Calculated properties

1. isolated neutral B–Hf atom pair, lowest-energy electronic solution found: scalar-relativistic r2SCAN HOMO level at 0.45 Å separation -4.09 eV, HOMO level at 0.5 Å separation -3.53 eV, HOMO level at 0.6 Å separation -2.80 eV, HOMO level at 0.7 Å separation -2.45 eV, HOMO level at 0.8 Å separation -2.32 eV, HOMO level at 0.9 Å separation -3.41 eV
2. an isolated pair of neutral Be and Ga atoms, lowest electronic state found: scalar-relativistic r2SCAN HOMO level at 0.35 Å separation -6.33 eV, HOMO level at 0.4 Å separation -6.24 eV, HOMO level at 0.45 Å separation -6.09 eV, HOMO level at 0.5 Å separation -5.88 eV, HOMO level at 0.6 Å separation -5.48 eV, HOMO level at 0.7 Å separation -5.36 eV